We ran r²SCAN on CaCu4Sn2 (space group I4/mcm) and found that its wavelength of the reflectance dip is 700 nm and its reflectivity at the dip is 48 %.
We ran r²SCAN on the titanium chromium boride TiCrB2 (space group Amm2) and found that its wavelength of the reflectance dip is 520 nm and its reflectivity at the dip is 45 %.
We ran r²SCAN on the Zr-Ta compound ZrTa5 (space group Cmmm) and found that its wavelength of the reflectance dip is 520 nm and its reflectivity at the dip is 37 %.
We ran r²SCAN on the dysprosium rhodium silicide Dy2Rh3Si5 (space group Ibam) and found that its wavelength of the reflectance dip is 510 nm and its reflectivity at the dip is 39 %.
When the barium palladium hydride BaPd2H4 (space group I41/a) is calculated with r²SCAN, the wavelength of the reflectance dip is 500 nm and the reflectivity at the dip is 25 %.
We ran r²SCAN on the Ca-Rh-In compound CaRhIn2 (space group Cmcm) and found that its wavelength of the reflectance dip is 440 nm and its reflectivity at the dip is 45 %.
When the scandium osmium oxide Sc3OsO (space group Cmcm) is calculated with r²SCAN, the wavelength of the reflectance dip is 400 nm and the reflectivity at the dip is 43 %.
When the barium scandium oxide BaSc4O6 (space group Cmcm) is calculated with r²SCAN, the wavelength of the reflectance dip is 470 nm and the reflectivity at the dip is 4 %.
We ran r²SCAN on the bismuth scandium oxide BiSc2O2 (space group I4/mmm) and found that its wavelength of the reflectance dip is 650 nm and its reflectivity at the dip is 23 %.
When the Ce-Pd-Al compound CePd2Al3 (space group P6/mmm) is calculated with r²SCAN, the wavelength of the reflectance dip is 480 nm and the reflectivity at the dip is 36 %.
We ran r2SCAN+rVV10 on the lanthanum bismuth arsenide La6BiAs5 (space group C2/m) and found that its wavelength of the reflectance dip is 520 nm and its reflectivity at the dip is 32 %.
We ran r²SCAN on Sc3Rh2PdGa3 (space group P-62m) and found that its wavelength of the reflectance dip is 480 nm and its reflectivity at the dip is 48 %.
We ran r²SCAN on the Sr-Au-Zn compound SrAu3Zn2 (space group Cmcm) and found that its wavelength of the reflectance dip is 730 nm and its reflectivity at the dip is 66 %.
We ran r²SCAN on Rh2NbGa (space group I4/mmm) and found that its wavelength of the reflectance dip is 740 nm and its reflectivity at the dip is 52 %.
When Sc3Pt2CuIn3 (space group P-62m) is calculated with r²SCAN, the wavelength of the reflectance dip is 430 nm and the reflectivity at the dip is 45 %.
When the platinum rhodium sulfide PtRhS4 (space group C2/m) is calculated with r2SCAN+rVV10, the wavelength of the reflectance dip is 720 nm and the reflectivity at the dip is 37 %.
We ran r²SCAN on the Nb-Pd-Pt compound Nb2PdPt3 (space group Pmm2) and found that its wavelength of the reflectance dip is 480 nm and its reflectivity at the dip is 52 %.
When the rubidium platinum phosphide RbPtP (space group P-6m2) is calculated with r2SCAN+rVV10, the wavelength of the reflectance dip is 400 nm and the reflectivity at the dip is 21 %.
When the Ti-Pd-Cu compound TiPd2Cu (space group I4/mmm) is calculated with r²SCAN, the wavelength of the reflectance dip is 420 nm and the reflectivity at the dip is 51 %.
When the Sc-Zr-Cu-Zn compound ScZrCuZn (space group F-43m) is calculated with r²SCAN, the wavelength of the reflectance dip is 460 nm and the reflectivity at the dip is 38 %.
We ran r²SCAN on YIrGaAl4 (space group P4/mmm) and found that its wavelength of the reflectance dip is 410 nm and its reflectivity at the dip is 44 %.
We ran r²SCAN on the Sc-Ru-Hg compound Sc5Ru4Hg (space group P4/mmm) and found that its wavelength of the reflectance dip is 660 nm and its reflectivity at the dip is 40 %.
When YbNi2B2C (space group I4/mmm) is calculated with r²SCAN, the wavelength of the reflectance dip is 480 nm and the reflectivity at the dip is 49 %.
We ran r²SCAN on the scandium zirconium antimonide ScZrSb (space group I4/mmm) and found that its wavelength of the reflectance dip is 500 nm and its reflectivity at the dip is 38 %.
We ran r²SCAN on Ca3Au4Sn4 (space group Immm) and found that its wavelength of the reflectance dip is 400 nm and its reflectivity at the dip is 54 %.
When Mg4InSn5 (space group P4/mmm) is calculated with r²SCAN, the wavelength of the reflectance dip is 650 nm and the reflectivity at the dip is 76 %.
We ran r²SCAN on Y3CSb (space group P4/mbm) and found that its wavelength of the reflectance dip is 480 nm and its reflectivity at the dip is 30 %.
When the Ru-Pt-Al compound Ru3PtAl4 (space group Pmmm) is calculated with r²SCAN, the wavelength of the reflectance dip is 660 nm and the reflectivity at the dip is 37 %.
We ran r²SCAN on TiCo4Al (space group F-43m) and found that its wavelength of the reflectance dip is 500 nm and its reflectivity at the dip is 55 %.
We ran r²SCAN on the Cr-Mn-Ni compound CrMnNi2 (space group I-4m2) and found that its wavelength of the reflectance dip is 720 nm and its reflectivity at the dip is 55 %.
We ran r²SCAN on IrGa (space group P213) and found that its wavelength of the reflectance dip is 420 nm and its reflectivity at the dip is 40 %.
We ran r²SCAN on Ti3NiAl2O (space group Fd-3m) and found that its wavelength of the reflectance dip is 460 nm and its reflectivity at the dip is 44 %.